Calculated properties

crystal & space group & system & method & remark & result & lab value \\
\hline
zirconium oxide & - & (001) film, with a thickness of about 8 Å & LDA & - & electron affinity 2.52 eV & - \\
VSnO4(100) & Cmmm & d_slab = 6.5 Å & vdW-DF-C09 & - & ionization potential 6.55 eV & - \\
Pb3SnI8 & P2/m & sheet, 2 layers & PBE+D3 & - & calculated smallest direct gap 2.248 eV & - \\
NbWS3Se & P3m1 & - & optB88-vdW & - & density of states within about 0.4 eV of the Fermi level 0.376 states/eV per atom & - \\
NbMoS4 & P-6m2 & neutral S-on-Nb antisite, under +3% of biaxial strain in the (0001) plane, 24-atom cell & r2SCAN & - & density of states within about 0.4 eV of the Fermi level 0.192 states/eV per atom & - \\
manganosite (manganese monoxide) & - & - & PBEsol & not the ground state & lattice constant a 4.342 Å; density 5.756 g/cm³; mean distance to the nearest neighbour 2.171 Å; shortest distance between two atoms 2.171 Å & a = 4.435 Å (face-centred cubic), density = 5.39 g/cm³ (single crystal, 298 K) \\
SnGe & R-3m & (0001) surface, 7.2 Å film, hydrogen-capped & PBE & - & ionization potential 4.65 eV & - \\
SnSi3C4 & P-43m & - & LDA & - & formation energy 0.08 eV per atom & - \\